According to r²SCAN+rVV10, Pm-3m NbIr3(111) on P63mc AlN(11-20) (remark: this method failed a lab check: work of separation) has a work of separation (WoS) of 2.89 J/m2.

At the r²SCAN+rVV10 level, I4/mmm Sr2TiO4(001) on P63/mmc SrAgP(10-10) shows a work of separation (WoS) of 0.60 J/m2, a shortest interatomic distance across the interface of 2.26 Å and an interface dipole of -1.29 eV.

At the r²SCAN+rVV10 level, Fm-3m NiSi2(110) on Pna21 ZnSiN2(010) (remark: this method failed a lab check: work of separation) shows a work of separation (WoS) of 1.75 J/m2.

At the r²SCAN+rVV10 level, Sb2Te2Se (0001) with a Li3As (0001) overlayer shows a work of separation (WoS) of 0.46 J/m2, a shortest interatomic distance across the interface of 3.13 Å and an interface dipole of -1.19 eV.

At the r²SCAN+rVV10 level, MgSiN2 (100) with an Al (111) overlayer (remark: this method failed a lab check: work of separation) shows a work of separation (WoS) of 1.81 J/m2.

According to r²SCAN+rVV10, Ir(111) on Sr-ended SrHfO3(010) (orthorhombic perovskite structure) (remark: this method failed a lab check: a work of adhesion's change between two substrates) has an interfacial cleavage energy of 1.04 J/m2, a work of adhesion (capped at twice the metal surface energy) of 1.04 J/m2 and an angle of contact of 130 °.

At the r²SCAN+rVV10 level, Ba3As2O8 (01-15) with a KAuO2 (001) overlayer shows a work of separation (WoS) of 0.21 J/m2, a shortest interatomic distance across the interface of 2.96 Å and an interface dipole of -0.25 eV.

According to r²SCAN+rVV10, ScAlO3 (110) with a V6C5 (0001) overlayer (remark: this method failed a lab check: work of separation) has a work of separation (WoS) of 2.38 J/m2.

At the r²SCAN+rVV10 level, Nb2O5 (100) with a cubic LaAlO3 (110) overlayer shows a work of separation (WoS) of 1.47 J/m2, a shortest interatomic distance across the interface of 1.88 Å and an interface dipole of -1.01 eV.

At the r²SCAN+rVV10 level, a Cd (0001)/VB (101) stack shows an interfacial cleavage energy of 1.81 J/m2, a work of adhesion (capped at twice the metal surface energy) of 0.92 J/m2, an angle of contact of 0 ° and a film–substrate separation of 2.08 Å.

According to r²SCAN+rVV10, Im-3m Mo(110) on I41md TaAs(101) has a work of separation (WoS) of 4.44 J/m2, a shortest interatomic distance across the interface of 2.49 Å and a ΔΦ (film relative to the substrate) of 0.05 eV.

According to r²SCAN+rVV10, hexagonal Co (0001) with a WN (0001) overlayer has a work of separation (WoS) of 5.78 J/m2, a shortest interatomic distance across the interface of 2.41 Å and a ΔΦ (film relative to the substrate) of 0.20 eV.